Computed values

According to HSE06 on r2SCAN geometries, an O atom (bonded to 2 In and 1 Zn; 3.43 Å from the defect) at an O vacancy (charge 0; the missing O was bonded to 1 In, 2 Ga and 1 Zn; nearest metals Zn at 1.5 Å, Ga at 1.7 Å, Ga at 2.3 Å, In at 2.4 Å and Ga at 3.7 Å) in reduced-density amorphous InGaZnO4 (ρ = 5.53 g cm⁻³) (remark: such values missed their lab check; a learned potential made the glass) has a C_Q (e²qQ/h) of ¹⁷O of 5.33 MHz.